First-principles data

Ta2C in P-3m1, Au migration by the vacancy mechanism, on Ta's site, paired with a vacancy of Ta by r²SCAN (remark: not checked against measurements; activation energies built on it missed their lab check) -> migration barrier within the (001) plane 3.43 eV, upper bound on the migration barrier for three-dimensional diffusion 4.99 eV, highest saddle-point energy for solute jumps, relative to the most stable solute–vacancy pair 2.15 eV
the reaction Ru(acac)2(CO)2* → Ru(CH3C(O)CHC(CH2)O)(acac)(CO)2* + H* on Ru(10-15) precovered with 8.9 H per nm², 1.69 nm² cell, acac: acetylacetonate by harmonic transition-state theory on optB88-vdW//rev-vdW-DF2 (remark: the same calculation in rev-vdW-DF2 missed its lab check on clean surfaces' barriers; may be too fast, as any rise to the separated fragments isn't counted) -> log10 of the forward rate constant in s⁻¹ at 200 °C 5.2, log10 of the forward rate constant in s⁻¹ at 300 °C 6.4, log10 of the forward rate constant in s⁻¹ at 400 °C 7.2
non-crystalline In2O3, O atom (bonded to 3 In; 3.65 Å from the defect) at an O vacancy (charge +2; the missing O was bonded to 3 In; nearest metals In at 2.0 Å, In at 2.1 Å, In at 2.2 Å, In at 3.4 Å and In at 3.6 Å) by HSE06 on r2SCAN geometries (remark: such values missed their lab check; a learned potential made the glass) -> oxygen-17 quadrupolar coupling C_Q 4.57 MHz
Si impurity at the bcc W Σ7 (321)[-111] symmetric tilt GB, site of lowest segregation energy, one solute atom per 0.94 nm² by r²SCAN -> distance from the Si solute to the nearest W atom 2.53 Å, Bader partial charge of the Si impurity atom -0.50 e, Voronoi polyhedral volume of the Si solute atom 15.3 Å³
GaAs(110) surface with each top-layer Ga capped by one OH and each top-layer As by one H, band of the bend of OH bonded to Ga (the lower in wavenumber of 2 such; 2 modes per cell) at the reacting site after the step O-H* + MoO2Cl2 → O-MoO2Cl* + HCl, A_cell = 1.4 nm² by GGA-PBEsol (remark: not checked against measurements; the product may have lower forms) -> absolute IR intensity A per cell (E-field perpendicular to the surface) 120 km/mol
clean rutile TiO2 (110) surface, ordered monolayer of the carboxylic acid C7HF5O2 (R-COOH → RCOO* + H*, R = pentafluorophenyl, H* on a surface anion), grafting density 2.09 molecules/nm², 2 per simulation cell by BEEF-vdW on rev-vdW-DF2 geometries (remark: not checked against measurements; sensitive to the slab's thickness) -> grafting energy per molecule from the vapour onto the ungrafted surface (favourable when negative) -1.64 eV
reaction CoCp(CO)2* → Co(cyclo[CCHCHCHCH])(CO)2* + H* on Co/Si-terminated CoSi(100) precovered with 15.4 H per nm², lateral cell area: 1.56 nm² by optB88-vdW//rev-vdW-DF2 (remark: the same calculation in rev-vdW-DF2 missed its lab check on clean surfaces' barriers; the barrier may be too high, as the path starts above the reactants' lowest state) -> activation energy from the adsorbed reactant 0.76 eV, transition-state energy referenced to the vapour-phase reactant -0.73 eV, TS energy shift, covered minus clean surface, gas-referenced 1.30 eV
non-crystalline Ga-Zn oxide of metal composition Ga:Zn = 1:1, O atom (bonded to 2 Ga and 1 Zn; 3.69 Å from the defect) at an O vacancy (charge +2; the missing O was bonded to 2 Ga and 1 Zn; nearest metals Ga at 2.0 Å, Ga at 2.1 Å, Zn at 2.5 Å, Ga at 3.3 Å and Ga at 3.4 Å) by r²SCAN (remark: such values missed their lab check; a learned potential made the glass) -> oxygen-17 quadrupolar coupling C_Q 4.91 MHz, asymmetry parameter of the nuclear quadrupole interaction 0.42
Co(CH2CHCH2)(CO)3 + SiHCl3 → Co(SiCl3)(CO)3 + CH3CHCH2 (silylation, gas phase) by transition-state theory with Eckart tunneling on PBE0-D3(BJ)//ωB97X-D3(BJ) (remark: not checked against measurements; part of the path wasn't followed, so the barrier may be higher) -> decadic logarithm of the reaction rate constant in cm³ per molecule per second at 100 °C in the high-pressure limit -24.6, decadic logarithm of the reaction rate constant in cm³ per molecule per second at 200 °C in the high-pressure limit -22.6, decadic logarithm of the reaction rate constant in cm³ per molecule per second at 300 °C in the high-pressure limit -21.3, decadic logarithm of the reaction rate constant in cm³ per molecule per second at 400 °C in the high-pressure limit -20.3
(-111) face of monoclinic-phase HfO2 hydroxylated to 2.3 terminal and 2.3 bridging OH nm⁻² with 2.3 coadsorbed H2O nm⁻², Si atom (in SiH3; bonded to 3 H, and to O of the surface) of the adsorbed product of the step O-H* + SiH3(NiPr2) → O-SiH3* + HNiPr2, adsorbate coverage of 0.76 per nm² by r2SCAN ΔSCF on r2SCAN+rVV10 geometries (remark: not checked against measurements; the product may have lower forms) -> Si 2p3/2 CLS (reference: Si bonded to 3 H and N in SiH3(NiPr2) gas) -0.30 eV, initial-state contribution to the Si 2p3/2 core-level shift relative to Si bonded to 3 H and N in gaseous SiH3(NiPr2) 0.75 eV, final-state relaxation contribution to the Si 2p3/2 BE shift with respect to the Si atom bonded to 3 H and N in the gas-phase SiH3(NiPr2) molecule -1.05 eV
zinc blende ZnS, sulfur-site phosphorus, M_tot = 0 μ_B at q = +1, M_tot = 1 μ_B at q = 0 by DD-r2SCAN (remark: a lower electronic state was found; one vibration describes it poorly; from an extrapolated curve; such barriers missed their lab check, and real ones can be far lower) -> classical barrier to electron trapping by the defect in charge state +1, from configuration-coordinate curves 0.06 eV
C DB backed by three Si atoms near the 4H-SiC(0001)/Al2O3 interface, 0.9 Å into the 4H-SiC from interface 2, the C face, (000-1), of 4H-SiC against Al2O3, total charge +1, reaction: C-H → bare C + H in a nearby bond by r²SCAN (remark: one path at one site in one model; the bonds that change differ from those named; the same calculation in HSE06 missed its lab check) -> activation energy for the reverse reaction, E_a,r 2.43 eV